First-principles data

gas-phase reaction Mo(NEt2)4 → Mo(NHEt)(NEt2)3 + C2H4; r²SCAN-D4//PBE0-D3(BJ) (remark: not checked against measurements); ΔH^‡(298 K), single step: 260.1 kJ/mol
gas-phase reaction Si(nPr)(OMe)3 + H2O → Si(OH)(OMe)3 + C3H8; ωB97M-V//PBE0-D3(BJ) (remark: not checked against measurements; the barrier from the reactants' complex may be much higher); apparent enthalpy barrier of the single step at 298 K, relative to infinitely separated reactants: 162.7 kJ/mol; one-step Gibbs activation energy at 298 K and 1 bar with respect to the free reactants: 218 kJ/mol; one-step Gibbs activation energy at 500 K and 1 bar with respect to the free reactants: 253 kJ/mol; one-step Gibbs activation energy at 700 K and 1 bar with respect to the free reactants: 288 kJ/mol
the gas-phase reaction HN(CH3)2 + SiH(NH2)3 → H2 + Si(NH2)3(N(CH3)2), second reactant: a molecular model of a hydride on nitride; surface modeled: silicon nitride; PBE0-D3(BJ)//ωB97X-D3(BJ) (remark: not checked against measurements); ΔH‡(298 K) relative to separated reactants on the singlet surface: 95.4 kJ/mol
gas-phase oxidative addition Rh(C2H4)2(acac) + NH3 → RhH(C2H4)2(acac)(NH2), acac: acetylacetonate; PBE0-D3(BJ)//ωB97X-D3(BJ) (remark: the same calculation in ωB97M-V missed its lab check on activation energies); ΔH‡(298 K) relative to separated reactants on the singlet surface: 157.3 kJ/mol
gas-phase reaction ScCp3 + H2O → ScCp2(OH) + CpH; ωB97M(2)//PBE0-D3(BJ) (remark: not checked against measurements; the reactants first form a complex; the barrier from the reactants' complex may be much higher); apparent enthalpy barrier of the single step at 298 K, relative to infinitely separated reactants: -14.2 kJ/mol
the gas-phase protolysis TiI4 + HCOOH → Ti(HCOO)I3 + HI; r²SCAN-D4//ωB97X-D3(BJ) (remark: the same calculation in ωB97M-V missed its lab check on activation energies); ΔH‡(298 K) relative to separated reactants on the singlet surface: 21.4 kJ/mol
gas-phase reaction Sb(NHtBu)3 → Sb(NH2)(NHtBu)2 + Me2C=CH2; ωB97M(2)//PBE0-D3(BJ) (remark: not checked against measurements); ΔH^‡(298 K), single step: 275.0 kJ/mol
the gas-phase ligand exchange MoH2Cp2 + BCl3 → MoHCp2Cl + BHCl2; PBE0-D3(BJ)//ωB97X-D3(BJ) (remark: not checked against measurements); ΔH‡(298 K) relative to separated reactants on the singlet surface: 31.6 kJ/mol
the gas-phase reaction Ge(OiPr)4 + NH3 → Ge(NH2)(OiPr)3 + iPrOH; r²SCAN-D4//PBE0-D3(BJ) (remark: not checked against measurements; the barrier from the reactants' complex may be much higher); apparent enthalpy barrier of the single step at 298 K, relative to infinitely separated reactants: 61.2 kJ/mol
gas-phase reaction Ru(C6H6) + Si(NH2)4 → RuH(NHSi(NH2)3)(C6H6), second reactant: a molecular model of an amino group; surface modeled: silicon nitride; r²SCAN-D4//ωB97X-D3(BJ) (ωB97X-V for some structures) (remark: not checked against measurements; another of the model's groups binds in the highest saddle, which may lie too low); activation enthalpy at 298 K relative to the separated reactants on the triplet surface: -30.6 kJ/mol
gas-phase reaction Sn(OEt)4 → Sn(OH)(OEt)3 + C2H4; CCSD(T)//PBE0-D3(BJ) (remark: not checked against measurements); ΔH^‡(298 K), single step: 253.7 kJ/mol
gas-phase reaction Hdmap → CH3CHCHN(CH3)CH3 + H2O, Hdmap: 1-dimethylamino-2-propanol; r²SCAN+rVV10//PBE0-D3(BJ) (remark: the same calculation in ωB97M-V missed its lab check on main-group barriers); ΔH‡_298 (single step): 258.9 kJ/mol
the gas-phase protolysis MoCl4 + (CH3)2NNH2 → Mo(CH3N(CH3)NH)Cl3 + HCl; PW6B95-D3(BJ)//ωB97X-D3(BJ) (remark: the same calculation in ωB97M-V missed its lab check on activation energies; the saddle lies below the separated products); activation enthalpy at 298 K relative to the separated reactants on the triplet surface: -27.4 kJ/mol
gas-phase reaction Hf(NHEt)(NMe2)3 → HfH(NMe2)3 + HN=CHMe; CCSD(T)//PBE0-D3(BJ) (remark: not checked against measurements; the saddle lies below the separated products); ΔH^‡(298 K), single step: 158.8 kJ/mol
the gas-phase protolysis Ir(acac)(cod) + HI → Ir(cod)I + Hacac, Hacac: acetylacetone (enol), acac: acetylacetonate, cod: 1,5-cyclooctadiene; PBE0-D3(BJ)//ωB97X-D3(BJ) (remark: the same calculation in ωB97M-V missed its lab check on activation energies; the saddle lies below the separated products); ΔH‡(298 K) relative to separated reactants on the singlet surface: 14.1 kJ/mol
gas-phase formation of Ir(SiH3)Cl2 and SiH3Cl from IrCl3 and Si2H6 by silylation; PBE0-D3(BJ)//ωB97X-D3(BJ) (remark: not checked against measurements; strong spin-orbit coupling is left out); activation enthalpy at 298 K relative to the separated reactants on the triplet surface: -60.9 kJ/mol
the gas-phase reaction HF + Si(OSiH3)3 → H + SiF(OSiH3)3, second reactant: a molecular model of an E′ centre, which is a threefold Si with an unpaired electron; surface modeled: silica; r²SCAN-D4//ωB97X-D3(BJ) (remark: not checked against measurements); activation enthalpy at 298 K relative to the separated reactants on the doublet surface: 32.8 kJ/mol
gas-phase reaction Mo(OEt)4 → Mo(OH)(OEt)3 + C2H4; PBE0-D3(BJ) (remark: not checked against measurements); ΔH^‡(298 K), single step: 251.1 kJ/mol; ΔS‡ (298 K, 1 bar), one step: 12 J/(mol K)
the gas-phase reaction Rh(iPr-amd)(cod) + H2 → RhH(cod) + HiPr-amd, cod: 1,5-cyclooctadiene, iPr-amd: N,N'-diisopropylacetamidinato; PBE0-D3(BJ) (remark: not checked against measurements; the saddle lies below the separated products; oxidative addition wasn't searched); apparent enthalpy barrier of the single step at 298 K, relative to infinitely separated reactants: 62.0 kJ/mol; activation entropy ΔS‡ at 298 K and 1 bar, elementary step, referenced to the isolated reactants: -127 J/(mol K)
gas-phase reaction BiEt3 → BiHEt2 + C2H4; CCSD(T)//PBE0-D3(BJ) (remark: not checked against measurements); ΔH^‡(298 K), single step: 217.6 kJ/mol
homogeneous gas reaction in which RhCl(PF3)2 and Zn(C2H5)2 swap ligands to yield Rh(C2H5)(PF3)2 and Zn(C2H5)Cl; PBE0-D3(BJ)//ωB97X-D3(BJ) (remark: not checked against measurements); ΔH‡(298 K) relative to separated reactants on the singlet surface: -70.8 kJ/mol
gas-phase reaction CH3N(CH3)CH2CH2NCH2 → HN(CH3)2 + CH2CHNCH2; r²SCAN+rVV10//PBE0-D3(BJ) (remark: the same calculation in ωB97M-V missed its lab check on main-group barriers); ΔH‡_298 (single step): 203.1 kJ/mol
gas-phase reaction AlH2(NEt2) → AlH3 + EtN=CHMe; CCSD(T)//PBE0-D3(BJ) (remark: not checked against measurements; the saddle lies below the separated products); ΔH^‡(298 K), single step: 142.2 kJ/mol
gas-phase reaction HfI4 + Si(OCH3)(OSiH3)3 → Hf(OSi(OSiH3)3)I3 + CH3I, second reactant: a molecular model of a methoxy group; surface modeled: silica; ωB97M-V//ωB97X-D3(BJ) (remark: not checked against measurements; another of the model's groups binds in the highest saddle, which may lie too low); ΔH‡(298 K) relative to separated reactants on the singlet surface: 108.9 kJ/mol
the gas-phase reaction W(CH3)6 → W(CH2)(CH3)4 + CH4; RPBE//PBE0-D3(BJ) (remark: the same calculation in ωB97M-V missed its lab check on main-group barriers); ΔH‡_298 (single step): 124.7 kJ/mol
gas-phase reaction Bi(OtBu)3 → Bi(OH)(OtBu)2 + Me2C=CH2; ωB97M-V//PBE0-D3(BJ) (remark: not checked against measurements); ΔH^‡(298 K), single step: 232.6 kJ/mol; single-step barrier height in Gibbs free energy at 298 K and 1 bar: 229 kJ/mol; single-step barrier height in Gibbs free energy at 500 K and 1 bar: 228 kJ/mol; single-step barrier height in Gibbs free energy at 700 K and 1 bar: 226 kJ/mol
gas-phase silylation MoO2(acac)2 + Si2H6 → MoO2(SiH3)(acac) + SiH3OC(CH3)(CHC(CH3)(O)), acac: acetylacetonate; r²SCAN-D4//ωB97X-D3(BJ) (remark: not checked against measurements; part of the path wasn't followed, so the barrier may be higher); ΔH‡(298 K) relative to separated reactants on the singlet surface: 172.9 kJ/mol
gas-phase reaction AlH2(nPr) → AlH + C3H8; ωB97M(2)//PBE0-D3(BJ) (remark: not checked against measurements); ΔH^‡(298 K), single step: 254.8 kJ/mol
gas-phase reaction SiH2Br2 + HF → SiH2FBr + HBr; ωB97M(2)//PBE0-D3(BJ) (remark: not checked against measurements; the barrier from the reactants' complex may be much higher); apparent enthalpy barrier of the single step at 298 K, relative to infinitely separated reactants: 102.9 kJ/mol
gas-phase reaction MoCl5 + Si(OCH3)(OSiH3)3 → Mo(CH3O)Cl4 + SiCl(OSiH3)3, second reactant: a molecular model of a methoxy group; surface modeled: silica; ωB97M-V//ωB97X-D3(BJ) (remark: not checked against measurements); activation enthalpy at 298 K relative to the separated reactants on the doublet surface: 24.0 kJ/mol
the gas-phase silylation SiCl4 + Si2H6 → SiH3SiCl3 + SiH3Cl; PW6B95-D3(BJ)//ωB97X-D3(BJ) (remark: not checked against measurements); ΔH‡(298 K) relative to separated reactants on the singlet surface: 238.4 kJ/mol
gas-phase reaction Hf(NHiPr)(NMe2)3 → HfH(NMe2)3 + HN=CMe2; PBE0-D3(BJ) (remark: not checked against measurements; the saddle lies below the separated products); ΔH^‡(298 K), single step: 150.4 kJ/mol; ΔS‡ (298 K, 1 bar), one step: -18 J/(mol K)